DFT results

r²SCAN predicts that Li$_7$MgB$_7$ in P$\bar{6}$m2 has an electrical resistivity at 300 K of 11.0 μΩ·cm. PBEsol gives TiWRe$_2$ in Fm$\bar{3}$m an electrical resistivity at 300 K of 9.7 μΩ·cm. r²SCAN gives ZrTiAs in I4/mmm an electrical resistivity at 300 K of 20.2 μΩ·cm. PBEsol gives LaMg$_2$Si$_2$ in P4/mmm an electrical resistivity at 300 K of 18.8 μΩ·cm. r²SCAN predicts that Li$_2$Pd in P$\bar{3}$m1 has an electrical resistivity at 300 K of 5.7 μΩ·cm. PBEsol predicts that Sr$_2$Au$_2$GeSi in P$\bar{6}$m2 has an electrical resistivity at 300 K of 30.0 μΩ·cm. PBEsol gives Pd$_5$HgSe in P4/mmm an electrical resistivity at 300 K of 21.6 μΩ·cm. r²SCAN gives ScMgSn$_2$ in P4/mmm an electrical resistivity at 300 K of 21.2 μΩ·cm. r²SCAN gives SrAl$_2$ in Imma an electrical resistivity at 300 K of 27.6 μΩ·cm. r²SCAN predicts that ZrCuSn2 in P4/nmm has an electrical resistivity at 300 K of 29.2 μΩ·cm. r²SCAN gives Lu$_3$NiZn$_3$Ge$_2$ in P$\bar{6}$2m an electrical resistivity at 300 K of 48.0 μΩ·cm. r²SCAN predicts that ScCuSi in P$\bar{6}$2m has an electrical resistivity at 300 K of 29.2 μΩ·cm. PBEsol predicts that Ba3Rh4Ge4 in I-43m has an electrical resistivity at 300 K of 78.8 μΩ·cm. PBEsol predicts that SrPdP in P6$_3$/mmc has an electrical resistivity at 300 K of 28.3 μΩ·cm. r²SCAN predicts that RbPtP in P2$_1$3 has an electrical resistivity at 300 K of 40.7 μΩ·cm. PBEsol gives KYbIn5 in P4/mmm an electrical resistivity at 300 K of 25.7 μΩ·cm. PBEsol gives ZrGe in Cmcm an electrical resistivity at 300 K of 20.4 μΩ·cm. Experiment gives ZrGe (Pnma) a resistivity of 61.8 μΩ cm (298 K). PBEsol predicts that LaBiTe in P4/nmm has an electrical resistivity at 300 K of 22.5 μΩ·cm. PBEsol predicts that CrB-type tantalum monoboride has an electrical resistivity at 300 K of 8.6 μΩ·cm. Experiment gives TaB (Cmcm) a resistivity of 100 μΩ cm (orthorhombic, 298 K). PBEsol gives Ti$_2$RuOs in Fm$\bar{3}$m an electrical resistivity at 300 K of 4.7 μΩ·cm. PBEsol predicts that HfTaCN in P4/mmm has an electrical resistivity at 300 K of 15.2 μΩ·cm. PBEsol gives KPdPb in P2$_1$/m an electrical resistivity at 300 K of 57.5 μΩ·cm. r²SCAN predicts that Mo$_3$SiP$_2$ in P$\bar{6}$2m has an electrical resistivity at 300 K of 19.9 μΩ·cm. r²SCAN gives Li$_2$PdPtH$_2$ in P4/mmm an electrical resistivity at 300 K of 3.3 μΩ·cm.